DFT results

r²SCAN+U run on cubic BaCs4Np3O12 (Im-3m, no. 229) finished: sizes of spin moments (with spin-orbit coupling, Np) = 0.89 μB
r²SCAN+U run on trigonal NbNpO6Tl (P-31c, no. 163) finished: sizes of spin moments (with spin-orbit coupling, Np) = 0.97 μB, net spin moment (with spin-orbit coupling) = 0.94 μB per formula unit